Simulation summary

chalcopyrite MgSnAs2 in I-42d by GGA-PBE → unit cell dimension a 6.158 Å, length of lattice vector c 12.06 Å
magnesium diselenite in No. 60 by GGA-PBEsol → unit cell dimension a 6.839 Å, lattice constant b 10.39 Å, length of lattice vector c 6.000 Å
InGaAl₂P₄ in No. 6 by GGA-PBEsol → unit cell dimension a 6.456 Å, lattice constant b 3.921 Å, length of lattice vector c 6.794 Å
Ga₅AlN₃P₃ in No. 156, silicon on the nitrogen site (SiN) (next to 3 Al and 1 Ga), sublattice concentration 1/9 by r²SCAN → unit cell dimension a 3.546 Å, length of lattice vector c 17.56 Å, avg. dopant–NN distance (4 neighbors) 2.410 Å, volumetric strain based on volume per atom 3.717 %
Ca₂SiCO₆ in No. 155, sodium on the calcium site (NaCa), with 12.5% sodium by GGA-PBE → unit cell dimension a 5.291 Å, length of lattice vector c 17.06 Å, avg. dopant–NN distance (6 neighbors) 2.491 Å, volumetric strain based on volume per atom 1.493 %
Ga₃PAs₂ in No. 8, germanium on the phosphorus site (GeP), sublattice concentration 1/6 by GGA-PBE → unit cell dimension a 6.961 Å, lattice constant b 12.03 Å, length of lattice vector c 6.972 Å, avg. dopant–NN distance (4 neighbors) 2.444 Å, volumetric strain based on volume per atom 0.830 %
HfLiGa in No. 187 by GGA-PBE → unit cell dimension a 4.402 Å, length of lattice vector c 3.092 Å, mass density 8.165 g/cm^3, mean nearest-neighbour distance 2.686 Å, minimum nearest-neighbour distance 2.541 Å
Zr6CN3 in R3 by GGA-PBE → unit cell dimension a 5.681 Å, length of lattice vector c 15.83 Å
In₅AlSb₆ in No. 1, zinc on the indium site (ZnIn) (site 1 of 5), sublattice concentration 1/10 by GGA-PBE → unit cell dimension a 4.588 Å, lattice constant b 7.981 Å, length of lattice vector c 12.21 Å, avg. dopant–NN distance (4 neighbors) 2.689 Å, volumetric strain based on volume per atom -2.459 %
Ga₂NAs in No. 115 by GGA-PBEsol → unit cell dimension a 3.595 Å, length of lattice vector c 5.077 Å
Sr2CuO4 in I4/mmm by DFT-LDA → unit cell dimension a 3.795 Å, length of lattice vector c 12.06 Å [expt.: a = 3.795, c = 12.507 Å (oxygen content 4-δ)]
Cd2Zn3S4Se in Cm, As substituting for S (site 4 of 4), 1 in 12 by GGA-PBE → unit cell dimension a 6.947 Å, lattice constant b 4.009 Å, length of lattice vector c 16.88 Å, avg. dopant–NN distance (4 neighbors) 2.438 Å, volumetric strain based on volume per atom 0.899 %